Calculated properties

formula  system  theory  remark  result
a-C:H (36 at.% H, C96H54)  reaction C=C + NH3 → C(NH2)-CH of one molecule with one C=C bond, at one 1.35 Å bond picked as typical, with the attacked C bonded to 3 C, and the double bond's other C to 1 H and 2 C at angles of 120° and 124° to the bond  transition-state theory on r²SCAN+rVV10  not checked against measurements; the glass is a bond-switching model; may be several orders of magnitude too high; no tunnelling or back reaction  log₁₀ k (k in s⁻¹, from the reactant complex, 25 °C) -54.5; common logarithm of the rate per bond in s⁻¹ at sorption equilibrium with 1 bar of gas at 25 °C -54.6
atomic Mo adsorbed on Si-terminated Mo3Si(110) precovered with 5.9 Si per nm²  1.35 nm² cell  rev-vdW-DF2  the surface itself rearranges  Bader charge on the adsorbate (net) 0.13 e; adsorbate-induced work function change -0.11 eV; maximum harmonic vibrational wavenumber of the adsorbate 230 cm⁻¹
reaction 2 NiCp2(g) + 13/4 [AlH(CH3)2]2(g) → Ni2Al3(s) + 7/2 Al(CH3)3(g) + 4 CpH(g) + 5/2 CH4(g)  -  optB88-vdW//rev-vdW-DF2  this method missed its lab check, putting depositions too far uphill  ΔE_elec of reaction -4.06 eV; ΔG_rxn (200 °C, each gas at 1 bar) -6.88 eV; ΔG_rxn (300 °C, each gas at 1 bar) -7.51 eV; ΔG_rxn (400 °C, each gas at 1 bar) -8.12 eV
F–Si(100)(2×1) with one Si–F bond per dimer atom  C atom (in C8H24N4Ta; bonded to 3 H and N; one of 8 alike) of reacted Ta(NMe2)5 (split into C8H24FN4Ta (with F from the slab, with no bond to the surface) and C2H6N (on Si)), 0.85 nm⁻² coverage  r²SCAN ΔSCF on r²SCAN+rVV10 geometries  its lab check passed, but had no case like this; other products may be lower  C 1s binding energy (referenced to the vacuum level of the adsorbate-free surface, calibrated to one measured line) 291.05 eV
argutite (GeO2)  substitutional Pt on the Ge site (Pt(Ge)), charge +1, spin 1/2, about D2h symmetry, nucleus: O with 3 Ge at 1.88 to 1.90 Å, 3.92 Å from the atom with the most spin, mean of 8 alike  DD-PBE0 on HSE06 geometries  -  ¹⁷O hyperfine coupling (Axx + Ayy + Azz)/3 -0.53 MHz; axial component of the ¹⁷O hyperfine tensor, (A∥ − A_iso)/2 -1.26 MHz; ¹⁷O quadrupole coupling constant 7.95 MHz; net spin within the atom's Voronoi cell 0.006 electrons
InMe3 adsorbed on amorphous Ta2O5 with 4.7 OH per nm²  coverage 0.79 per nm², intact  r²SCAN+rVV10  partly dissociated, with a bond stretched by over 18%; distant slab atoms move, so it may depend on the cell's size; one small patch, and a learned potential made the glass; the surface is metastable, as it has a lower form  shortest bond from adsorbate C to surface Ta 2.31 angstrom; shortest bond from adsorbate In to surface O 2.18 angstrom; largest change in In–C bond distance upon adsorption 0.496 angstrom
a-In-Ga-O (cation ratio In:Ga = 1:2)  In atom (bonded to 5 O; 3.97 Å from the defect) at an O vacancy (charge 0; the missing O was bonded to 1 In and 2 Ga; nearest metals Ga at 1.5 Å, In at 1.5 Å, Ga at 2.5 Å, Ga at 3.3 Å and In at 3.4 Å)  r2SCAN  not checked against measurements; a learned potential made the glass; with the core hole its sign may differ  initial-state In 1s core-level binding energy shift relative to the In average in the defect-free film -0.15 eV; In 1s binding energy shift without final-state effects, relative to the same atom in the absence of the defect -0.02 eV
gas-phase reaction AlMeCl2 → AlMeCl + Cl  -  a collision-limit estimate on CCSD(T)//PBE0-D3(BJ)  not checked against measurements  maximum possible log10 k∞ at 200 °C, k∞ in s⁻¹ -37.9; maximum possible log10 k∞ at 300 °C, k∞ in s⁻¹ -28.4; maximum possible log10 k∞ at 400 °C, k∞ in s⁻¹ -21.7